Computed values

formula	case	method	interatomic distance R(Co-Cl) for the bond cleaved during the reaction [angstrom]	MBO(Co–Cl) for the bond broken during the reaction	interatomic distance R(H-Si) for the bond cleaved during the reaction [angstrom]	MBO(H–Si) for the bond broken during the reaction	cobalt–silicon distance for the bond that the reaction forms [angstrom]	Mayer bond order of the new Co–Si bond made by the reaction
initial complex formed by CoCl2 and SiHCl3 en route to Co(SiCl3)Cl and HCl via gas-phase silylation	S = 3/2	ωB97X-D3(BJ)	2.17	0.91	1.46	0.95	3.10	0.05